harmonic transition-state theory on optB88-vdW//rev-vdW-DF2 run on elementary step SiH* → H* + Si* on F/Ru(0001) (F precoverage 11.8 nm⁻²), periodic surface cell of 1.02 square nanometres (remark: the same calculation in rev-vdW-DF2 missed its lab check on clean surfaces' barriers; an adsorbed state may be short-lived; only an estimate, as no saddle converged) finished: log10 of the forward rate constant in s⁻¹ (200 °C) = 5.4, log10 of the forward rate constant in s⁻¹ (300 °C) = 6.7, log10 of the forward rate constant in s⁻¹ (400 °C) = 7.6
harmonic transition-state theory on rev-vdW-DF2 run on CH3C(O)2CHC(CH3)O* → CH3C(O)2CHC(CH2)O* + H* on Mo(110) (remark: this method missed its lab check on barriers) finished: log10 of the forward rate constant in s⁻¹ (200 °C) = 9.1, log10 of the forward rate constant in s⁻¹ (300 °C) = 9.8, log10 of the forward rate constant in s⁻¹ (400 °C) = 10.2, log10 of the backward rate constant in s⁻¹ (300 °C, per site at unit coverages) = 4.8
harmonic transition-state theory on rev-vdW-DF2 run on reaction Ir(hfac)(CO)2* → Ir(CF3C(O)CC(CF3)O)(CO)2* + H* on Ir(211), hfac: hexafluoroacetylacetonate (remark: this method missed its lab check on barriers) finished: log10 of the forward rate constant in s⁻¹ (200 °C) = -2.0, log10 of the forward rate constant in s⁻¹ (300 °C) = 0.7, log10 of the forward rate constant in s⁻¹ (400 °C) = 2.7, log10 of the backward rate constant in s⁻¹ (300 °C, per site at unit coverages) = -1.2, log10 of the reaction probability per collision from the gas (300 °C) = 0.0
harmonic transition-state theory on rev-vdW-DF2 run on the reaction Rh(cod)* → Rh* + cod* on Rh(111), cod: 1,5-cyclooctadiene (remark: this method missed its lab check on barriers; a much lower path may exist; DFT didn't follow the whole path) finished: log10 of the forward rate constant in s⁻¹ (200 °C) = -2.6, log10 of the forward rate constant in s⁻¹ (300 °C) = 0.0, log10 of the forward rate constant in s⁻¹ (400 °C) = 1.8, log10 of the backward rate constant in s⁻¹ (300 °C, per site at unit coverages) = 8.2